1. a-SiO2 at a surface coverage of 4.1 OH/nm², reaction O-H* + SiH3Cl → O-SiH3* + HCl (first ligand exchange), 1.45 nm² surface cell: HSE06-D3(BJ)//r2SCAN+rVV10 with a ωB97M-V cluster correction (remark: not checked against measurements; one patch of a glass that a learned potential made) reactant Ead (negative for exothermic adsorption) -0.63 eV, reaction energy after byproduct desorption, relative to the separated reactants -0.18 eV, reaction energy ΔEr before product desorption, referenced to the separated reactants -0.60 eV, energy change on desorption of the product molecule (adsorbed → gas) 0.42 eV
2. β-Si3N4(0001) with 6.0 NH2 and 6.0 NH per nm², etch step (*N)2(*NH)Si(NH2) + HCl(g) + H2O(g) → (*N)2(*NH)SiCl + H2O(g) + NH3(g) (HCl replacing NH2, with H2O as the proton's relay), 1.50 nm² cell: r2SCAN+rVV10 (remark: this method missed its lab check on barriers; a higher saddle may lie on the way; the saddle covers only a later part of the step) intrinsic barrier from the adsorbed state 2.07 eV, ΔETS (relative to the separated reactants) 0.30 eV
3. pristine (110) facet of rutile-phase SnO2, etch step *OH + *OH → *O + H2O(g) (H2O forming from OH and a neighbouring OH; once the site has reacted with 2 HCl), 1.29 nm² supercell: r2SCAN+rVV10 (remark: sensitive to the slab's thickness; the initial surface may have a lower form) zero point correction to the reaction barrier -0.13 eV, zero-point correction to the reaction energy to the separated products -0.13 eV
4. wurtzite aluminum nitride (space group P6_3mc), scandium–boron complex (ScAl–BAl), charge -1, spin 1/2, about C1 symmetry, nucleus: N with 4 Al at 1.89 to 1.94 Å and 1 Sc at 2.86 Å, 2.86 Å from the atom with the most spin: hybrid DFT (HSE06) principal component of A(¹⁴N) with the smallest absolute value 21.8 MHz, nitrogen-14 hyperfine interaction tensor eigenvalue with the middle absolute value 21.8 MHz, ¹⁴N HFC tensor principal value of greatest magnitude 25.0 MHz, core polarisation term of the ¹⁴N isotropic HFCC -0.51 MHz
5. monoclinic ZrO2 (space group P21/c), Sc on Zr's site, charge +1, spin 1, about C1 symmetry, nucleus: O with 1 Sc at 2.19 Å and 2 Zr at 2.19 to 2.30 Å, 2.73 Å from the atom with the most spin: hybrid DFT (HSE06) (remark: a lower, rearranged state exists) l = 1 component of the spin population in the atom's PAW sphere 0.671 electrons
6. elementary step *N2H4 → 2 *NH2 on Ir(111) in the presence of 7.8 preadsorbed CO species per nm², 1.03 nm² surface supercell: harmonic transition-state theory on rev-vdW-DF2 (remark: this method missed its lab check on clean surfaces' barriers; the layer rearranges into a higher form than its reference, and a lower one may exist; any barrier to entering the layer is left out; the saddle is mainly another motion than the bond's breaking) log10 of the reactive sticking coefficient at 300 °C, neglecting site blocking by the layer 0.0
7. pseudomorphic Si0.5Ge0.5 on Si(001), Ge atom (bonded to 4 Si at 2.40 to 2.60 Å; 2.2 Å from the defect's centre; 0.9 Å into the Si0.5Ge0.5 from the interface) at a Si vacancy (charge -2; 2.1 Å into the Si0.5Ge0.5 from the interface) in a stack: PBEsol ΔSCF on HSE06 geometries (remark: atoms' shifts narrowly missed their lab check; one small model of the interface) EB(Ge 2p, with defect) − EB(Ge 2p, same atom without defect) -0.73 eV, Ge 2p ΔBE, initial-state part (with defect minus without, same atom) -0.64 eV, screening part of the defect-induced Ge 2p core-level shift (same atom, with vs. without the defect) -0.09 eV
8. amorphous gallium zinc oxide with an atomic Ga:Zn ratio of 1:2, O atom (bonded to 5 Zn; to 4 Zn without the defect; 3.34 Å from the defect) at interstitial H (charge -1; as a hydroxyl; nearest metals Zn at 2.4 Å, Zn at 2.6 Å, Zn at 2.6 Å, Zn at 2.6 Å and Zn at 2.7 Å): HSE06 on r2SCAN geometries (remark: such values missed their lab check; a learned potential made the glass; metals trap two of the electrons, and in HSE06 such forms are almost never as stable as charge +1; includes a lasting rearrangement of the glass) C_Q(¹⁷O) -4.22 MHz
9. RhCl(PF3) adsorbed on the Rh(100) surface: RPBE//rev-vdW-DF2 (remark: the same calculation in rev-vdW-DF2 missed its lab check) ΔE_form, energy zero set by solid Rh and HCl, HF, PH3 and H2 gases -2.40 eV
10. reactant complex of the gas-phase reaction HfCp2Cl2 + Si(NH2)4 → Hf(NH2)CpCl2 + Si(NH2)3(cyclo[CHCHCHCHCH]), singlet; second reactant: a molecular model of an amino group; surface modeled: silicon nitride: ωB97X-D3(BJ) Si–C distance (bond formed in the reaction) 3.66 Å, Si-C MBO (bond formed on reaction) 0.00
11. SiCl4 adsorbed on Co/Si-terminated CoSi(100) precovered with 1.9 (EtCp) per nm², 1.56 nm² cell: RPBE//rev-vdW-DF2 (remark: the same calculation in rev-vdW-DF2 missed its lab check on clean surfaces; the clean surface's cell may differ in width) coverage-induced change in adsorption energy from the clean surface (positive if weaker) 0.29 eV
12. a-InGaZnO4, O atom (bonded to 2 Ga and 2 Zn; 3.30 Å from the defect) at an O vacancy (charge +2; the missing O was bonded to 1 In, 1 Ga and 2 Zn; nearest metals Zn at 2.2 Å, Zn at 2.4 Å, Ga at 2.5 Å, In at 2.6 Å and Ga at 3.5 Å): LAK on r2SCAN geometries (remark: such values missed their lab check; a learned potential made the glass) C_Q(¹⁷O) -4.28 MHz
13. Si nitride Si-N bond cleavage by OH⁻ (Si(NH2)2(OH)-NHSiH3 cluster, aqueous phase), microsolvated by 4 extra waters, 1 mol/L etchant, associative route: ωB97M-V/SMD//B3LYP-D4 (remark: this method missed its lab check; ωB97M-V's Si-N barriers are far below those from measured etch rates) activation free energy at 25 °C (largest rise from the reactants or any earlier minimum) 55.6 kJ/mol, decadic logarithm of the Eyring–Polanyi rate per bond in s⁻¹ at 25 °C with etchant at 1 mol dm⁻³ 3.1, log k2 (Eyring, per bond, k2 in M⁻¹ s⁻¹, 25 °C, infinite dilution) 3.9
14. thermally driven ALD of RuAl by alternating exposure of the mixed aluminum/ruthenium-terminated RuAl(110) surface to RuH2(PF3)4 and then Al(CH3CH(CH2)CH3)3, doses: 10 Pa for 2 s then 100 Pa for 10 s, with 5 s purges: a mean-field microkinetic model on RPBE//rev-vdW-DF2 (worse than guessing on published processes) (remark: this model missed its lab check; growth from the precursor alone may be false; no growth of RuAl, with solid C favoured; that may be false, as this functional puts deposition too far uphill; not yet steady) net Al loading per cycle at T = 200 °C 0.0097 atoms/nm², net Ru loading per cycle at T = 200 °C 0.00 atoms/nm²
15. amorphous indium gallium oxide with an atomic In:Ga ratio of 2:1, O atom (bonded to 2 In and 1 Ga at 1.83 to 2.15 Å), undefected host, quenched structure no. 3: r2SCAN with semicore states (remark: such values missed their lab check; a learned potential made the glass) C_Q(¹⁷O) 3.64 MHz
16. sapphire (alumina), ruthenium interstitial (Ru_i), charge +3, spin 1/2, about C1 symmetry, nucleus: O with 3 Al at 1.86 to 2.11 Å and 1 Ru at 1.93 Å, 1.93 Å from the atom with the most spin: hybrid DFT (HSE06) l = 1 component of the spin population in the atom's PAW sphere 0.041 electrons
17. cobalt (space group P6_3/mmc), B atoms randomly occupying interstitial sites, 3.1 for every 100 sites of the host lattice, starting from ferromagnetic order, stationary atoms, mean over transport directions: r2SCAN + Kubo-Greenwood on PBEsol geometries (remark: not checked against measurements; functionals differ widely on it; this functional tends to overestimate metals' moments) single-spin-channel residual resistivity ρ0 (spin parallel to the initial magnetisation) 20 uOhm cm, spin-resolved residual resistivity for spin opposite to the starting magnetization 59 uOhm cm
18. clean anatase-TiO2(101) slab, N atom (bonded to 2 C and Si, and to Ti of the surface) of intact adsorbed SiMe3(NMe2), surface coverage 0.86 nm⁻²: PBEsol ΔSCF on r2SCAN+rVV10 geometries (remark: its lab check passed, but had no case like this) N 1s binding energy (referenced to the vacuum level of the adsorbate-free surface, calibrated to one measured line) 404.38 eV
19. ligand redistribution BBr(CH2CH3)2(g) + Zn(C2H5)2(g) → B(CH2CH3)3(g) + Zn(C2H5)Br(g): r2SCAN-D4//ωB97X-D3(BJ) (remark: not checked against measurements) ΔH‡(298 K) relative to separated reactants on the singlet surface -6.0 kJ/mol
20. gas-phase abstraction Ru(EtCp)(dmpd) + F → Ru(cyclo[C(CHCH3)CHCHCHCH])(dmpd) + HF, dmpd: 2,4-dimethylpentadienyl: ωB97M-V//ωB97X-D3(BJ) (remark: this method missed its lab check on transition metals' reaction enthalpies) enthalpy of reaction at 298 K -181.6 kJ/mol, reaction Gibbs energy ΔrG at 100 °C and 1 bar -193.8 kJ/mol, reaction Gibbs energy ΔrG at 200 °C and 1 bar -197.1 kJ/mol, reaction Gibbs energy ΔrG at 300 °C and 1 bar -200.4 kJ/mol, reaction Gibbs energy ΔrG at 400 °C and 1 bar -203.7 kJ/mol
21. H diffusion toward the bulk at the Ru(10-11) surface, θ_H = 10.6 nm⁻² (7 atoms/cell), least-bound adatom, IS: lowest on-surface minimum, FS: lowest subsurface minimum at depth ≤ 2.15 Å, rest of the adlayer still adsorbed: RPBE on rescaled rev-vdW-DF2 geometries (remark: not checked against measurements; the saddle leads to a state with another adatom moved) overall classical barrier height (ZPE excluded) 1.23 eV
22. borophosphosilicate glass with three B and two P to 14 Si (modelled as Si28B6P4O75), reaction B-O + H2S → B-SH + H-O of one molecule with one B-O bond, at the bond with the lowest transition state found: rev-vdW-DF2 on r2SCAN+rVV10 geometries (remark: barely checked against measurements; the glass is a bond-switching model; probably about 0.2 eV too low, to judge by coupled cluster on molecules; the attacked bond doesn't fully break; a higher saddle may lie on the way) ΔE‡ relative to the molecule's lowest minimum beside the bond 1.45 eV
23. reaction Mo(cyclo[CCHCHCHCH])(Cp)* → Mo(Cp)* + cyclo[CCHCHCHCH]* on Mo/Si-terminated tetragonal MoSi2(110): rev-vdW-DF2 (remark: the saddle has no imaginary mode on a rigid slab) d(Mo–C) at the transition state for the bond being cleaved 2.90 Å, total net Bader charge of the adsorbed species in the TS geometry -1.11 e, ZPE correction to Ea,fwd -0.12 eV
24. C on N's site with added H near the interface of SiO2 on the polar faces of GaN, in the GaN, 3.9 Å away from interface 1 with SiO2, gallium face (0001): hybrid DFT (HSE06) (remark: one site in one model; not checked against measurements) detachment energy of hydrogen as a free atom, with the charge state staying at +1 3.26 eV, detachment energy of hydrogen as a free atom, with the charge state staying at 0 3.40 eV, hydrogen binding energy referenced to the free atom (Fermi energy at the GaN valence-band maximum, positive if favourable) 3.26 eV, H binding energy Eb (free-atom reference, positive if bound, EF at GaN midgap) 2.66 eV, binding energy relative to an isolated H atom with the Fermi level at the conduction band minimum of GaN (positive = bound) 1.05 eV
25. clean monoclinic HfO2(-111) surface, surface Hf atom (bonded to 6 O, and to N of the adsorbate; 0.8 Å below the adsorbate-free surface's top heavy atom; one of 2 alike) beside intact adsorbed Ta(NMe2)5, surface coverage 0.76 nm⁻²: PBEsol ΔSCF on r2SCAN+rVV10 geometries (remark: its lab check passed, but had no case like this; partly dissociated, with a bond stretched by over 18%; its calibration, in a metal, may not carry over; less sure for a transition metal in a compound) Hf 4f7/2 binding energy (referenced to the vacuum level of the adsorbate-free surface, calibrated to one measured line) 21.12 eV
26. bare TiN(111), ending in Ti, etch step CF4(g) → CF3 (on 3 Ti) + F (on 3 Ti) (CF4 breaking its C-F bond), 0.93 nm² cell: r2SCAN+rVV10 (remark: not checked against measurements; r2SCAN+rVV10's magnetism here may be an artefact) intrinsic barrier from the adsorbed state 0.68 eV, ΔETS (relative to the separated reactants) 0.52 eV, reverse activation energy 4.37 eV, effective barrier, defined as the largest rise from any state to a later state 0.68 eV
27. second intermediate in the aqueous cleavage of the Ti-N bond of Ti(OH)3-NHTi(OH)3 (a cluster model of the oxidised surface of a nitride of Ti) by H2O2 (keeping its O-O bond), 3 further explicit waters, etchant at 1 mol/L, a path on which the metal first binds the new group; at this point: with the bond whole and a new group other than water on the metal: ωB97M-V/SMD//B3LYP-D4 Ti(central)–N(leaving) Wiberg index 0.41
28. Cu_i near the SiO2/Si(001) interface in model 2, 2.7 Å into the Si from interface 1, bonded to 1 O + 6 Si at charge +1, bonded to 1 O + 1 Si at charge -1: hybrid DFT (HSE06) (remark: one site in one model; includes a wider rearrangement of the stack; its depth differs with its charge) thermodynamic transition level ε(+1/-1) relative to the Si valence band maximum 0.96 eV, E_CBM(Si) − ε(+1/-1) 0.17 eV, (+1/-1) charge transition level above the a-SiO2 VBM 4.71 eV, (+1/-1) charge transition level below the CBM of amorphous SiO2 2.76 eV
29. Si2N2O/Si(001), Si atom (bonded to 1 O at 1.67 Å and 3 N at 1.69 to 1.71 Å; 1.6 Å from the defect's centre; 1.4 Å into the amorphous Si2N2O from the interface) at an N vacancy (charge +1; 0.7 Å into the amorphous Si2N2O from the interface) in a stack: r2SCAN ΔSCF on HSE06 geometries (remark: atoms' shifts narrowly missed their lab check; one small model of the interface; atoms move off their sites; the frozen core made Si's shifts 12% too large in test molecules) EB(Si 2p, with defect) − EB(Si 2p, same atom without defect) 0.52 eV
30. MoS2 monolayer with an H adatom density of 1.4 nm⁻², reaction H(g) → H(surface), surface unit cell of 1.40 nm²: RPBE//r2SCAN+rVV10 (remark: not checked against measurements) ΔEr averaged over coverage from 0 to this value -0.87 eV
31. silicon-I, vacancy–bismuth complex (VSi–BiSi), charge +1, spin 1, about Cs symmetry, nucleus: Si with 3 Si at 2.34 to 2.36 Å and 1 Bi at 2.74 Å, 4.5 Å from the atom with the most spin, mean of 2 alike: DD-PBE0 on HSE06 geometries (remark: the ground state is unsure) spin density integrated over the atom's Voronoi cell 0.110 electrons
32. platinum dialuminide (space group Fm-3m), self-supporting film (orientation (110), thickness 0.21 nm), conduction along [001] at 300 K, thickness of 1 atomic plane: DFT (r2SCAN) (remark: not checked against measurements) conductance per unit width in the ballistic limit 2.67 G₀/nm, Sharvin conductance per unit cross section GSh/A 0.992 ×10¹⁵ S/m², area-normalized ballistic conductance relative to bulk 1.08, σ/σ_bulk (same constant τ) 0.862